[HSE06] monoclinic HfO2 (P21/c), Al on Hf's site next to interstitial H, charge -1, spin 1/2, about C1 symmetry, nucleus: Hf with 7 O at 2.06 to 2.28 Å, 3.27 Å from the atom with the most spin (remark: hardly checked against measurements for such a metal; this charge is never the stable one; the orbital term is left out, and may be large; the isotropic part lacks core polarization): isotropic ¹⁷⁷Hf hyperfine coupling a = -9.61 MHz, axial ¹⁷⁷Hf hyperfine coupling b (A∥ = a + 2b) = 2.67 MHz